Computed values

r²SCAN run on trigonal MgZnPI in P3m1, +1.6% biaxial strain parallel to (0001) finished: atomic volume = 29 Å3/atom
r²SCAN run on cubic Rb₂KAsF₆ in Fm3̄m, under +1.5% shear between [001] and [110] finished: mean nearest-neighbour (NN) spacing = 2.317 Å, shortest F–X distance (X in the first shell) = 2.047 Å, maximum first-shell bond length around fluorine = 2.047 Å